[Cu(CH5N)(H2O)3]+ in aqueous media, roughly seesaw, singlet, ligand bound by 1 amine N; ligand, in any protonation state: methylamine; B3LYP-D4/C-PCM with 12 explicit outer waters; average Cu–N(amine) bond length 1.980 Å; mean copper–oxygen distance for inner-sphere water ligands 2.278 Å; n_HB donated to outer-shell waters 7; number of H-bonds accepted by the solute from the outer waters 3